1. an As dangling bond (backed by two Ga) near the interface of Al2O3 on As-terminated GaAs(001), 0.7 Å into the GaAs from interface 1, the upper As-terminated (001) face of GaAs against Al2O3, total charge 0, reaction: As-H + H′2 → As-H′ + HH′: DFT-HSE06 (remark: one path at one site in one model; an end point may not be fully relaxed; the path dips below its start; not checked against measurements) ΔEIS relative to a lone neutral passivated DB and H2 gas 0.41 eV
2. •N≡Ga2Al center near the Si3N4 interface with polar Al0.25Ga0.75N surfaces, 0.8 Å into the Al0.25Ga0.75N from interface 2, the N face, (000-1), of Al0.25Ga0.75N against Si3N4, total charge 0, reaction: N-H + H′2 → N-H′ + HH′: DFT-HSE06 (remark: one path at one site in one model; not checked against measurements) ΔEIS relative to a lone neutral passivated DB and H2 gas 0.21 eV, energy of the final state with respect to the neutral passivated site alone and a free H2 molecule 0.21 eV
3. O DB with two Al back bonds near the amorphous Al2O3/monolayer MoS2 interface, 1.6 Å into the amorphous Al2O3 from interface 1, total charge 0, reaction: O-H + H′2 → O-H′ + HH′: HSE06+D3(BJ) (remark: one path at one site in one model; an end point may not be fully relaxed; the path dips below its start; not checked against measurements) ΔEIS relative to a lone neutral passivated DB and H2 gas -0.15 eV